First-principles data

BeCd7Cu16Si8S32 (Cm) was studied in DFT-HSE06, where its energy of formation equals -0.66 eV/atom.

Within DFT-r2SCAN, Al3NiZr2 (R-3m) is found to have an energy of formation of -0.64 eV/atom.

Within DFT-r2SCAN, Al6Ta18C12O (P-62m) (NSP calculation) is found to have an energy of formation of -0.65 eV/atom.

Within DFT-r2SCAN, YPO4 (P2_1/c) is found to have an energy of formation of -3.27 eV/atom.

Within r2SCAN+rVV10, face-centered cubic Ni is found to have an energy of formation of 0.00 eV/atom.

Tm2N (R-3m) was studied in DFT-r2SCAN, where its energy of formation equals -1.33 eV/atom.

Within r2SCANh, Mg15Zn8GeSe16S8 (P1) is found to have an energy of formation of -1.27 eV/atom.

AlNi2Tb2 (Immm) was studied in DFT-r2SCAN, where its energy of formation equals -0.54 eV/atom.

Within revTPSS, Rh31W (Pm-3m) is found to have an energy of formation of -0.03 eV/atom.

Within DFT-r2SCAN, Cu3GeSe4 (I-42m) is found to have an energy of formation of -0.31 eV/atom.

V3NaO7 (P1) was studied in r2SCANh, where its energy of formation equals -2.62 eV/atom.

Within DFT-r2SCAN, Sc5SiTe5 (Cm) is found to have an energy of formation of -1.30 eV/atom.